DFT results

The band of the O-H stretch of hydrogen-bonded OH bonded to Hf and Si (one mode per cell) at the reacting site before the step O-HfCl3* + H → O-HfCl2* + HCl (earlier: HfCl4 binds at O-H and loses Cl as HCl) on hydroxylated (101) face of α-cristobalite SiO$_2$ with 4.9 OH nm⁻² present as single silanols (1.6 nm² surface cell) was studied in r2SCAN+rVV10 (remark: such values missed their lab check in r2SCAN+rVV10; rough for a hydrogen-bonded group), where its anharmonic wavenumber (Morse estimate) equals 3326 cm-1.